We ran r²SCAN ΔSCF on r²SCAN+rVV10 geometries on a surface Mo atom (bonded to 10 Mo, and to 2 O of the adsorbate; 0.2 Å above the adsorbate-free surface's top heavy atom) beside intact adsorbed 2,2,6,6-tetramethyl-3,5-heptanedione (enol) on clean Mo(110) surface (θ = 0.65 nm⁻²) (remark: its lab check passed, but had no case like this) and found that its Mo 3d5/2 core-level binding energy relative to EF (calibrated against one experimental peak) is 228.07 eV, its ΔEB(Mo 3d5/2) relative to the substrate line is 0.17 eV, its initial-state Mo 3d5/2 chemical shift referenced to the substrate signal is 0.34 eV and its Mo 3d5/2 XPS shift due to final-state effects, measured from the substrate's own peak is -0.17 eV.